Calculated properties

compound, symmetry, functional, computed least direct gap slope with log volume [eV], log moment slope with log volume, hydrostatic bulk modulus [GPa]
Gd(OH)Se, No. 11, r2SCAN, -3.05, 0.01, 62.3